crystal & system & functional & remark & quadrupole coupling C_Q of ⁷¹Ga [MHz] \\
\hline
a-In-Ga-O (cation ratio In:Ga = 1:5) & Ga atom (bonded to 4 O; to 5 O without the defect; 2.08 Å from the defect) at an O vacancy with one H 3.2 Å away (charge -1; as H on metal; the missing O was bonded to 3 Ga; the metals nearest to the vacant site are Ga at 1.6 Å, In at 1.8 Å, Ga at 2.1 Å, Ga at 3.1 Å and Ga at 3.4 Å) & HSE06 on r2SCAN geometries & such values missed their lab check; a learned potential made the glass; metals trap two of the electrons, and in HSE06 such forms are almost never as stable as charge +1 & -14.6 \\
amorphous InGaZnO_x (In/Ga/Zn molar ratio 1/4/1) & Ga atom (bonded to 5 O; 3.79 Å from the defect) at an O vacancy (charge 0; the missing O was bonded to 3 In and 1 Ga; nearest metals Ga at 1.6 Å, In at 1.8 Å, In at 2.6 Å, In at 2.7 Å and Ga at 3.2 Å) & LAK on r2SCAN geometries & such values missed their lab check; a learned potential made the glass & -12.5 \\